DFT-HSE06 gives C_Zr in tetragonal ZrSiO4 [No. 141] (chemical potentials referenced to the elemental phases) (remark: a hybrid suits this metal reservoir poorly; not checked against measurements) a formation energy at the VBM for charge state -3 of 27.90 eV.